Simulation summary

compound  system  method  remark  highest harmonic wavenumber of H [cm-1]  Bader charge of H [e]
interstitial H in amorphous In-Sn-Zn-O with an In:Sn:Zn atomic ratio of 1:1:1  charge -1, with H bonded to Sn at 1.74 Å, Zn at 1.94 Å, In at 2.21 Å, and 2.21 Å from the nearest O  DFT (r2SCAN)  a learned potential made the glass; this method's wavenumbers just missed their lab check  1791  -0.44
interstitial H in amorphous In-Ga-Mg-O with an In:Ga:Mg atomic ratio of 1:1:1  q = -1, H–In = 1.83 and 2.02 Å, nearest O at 2.25 Å from H  DFT (r2SCAN)  a learned potential made the glass; this method's wavenumbers just missed their lab check  1577  -0.46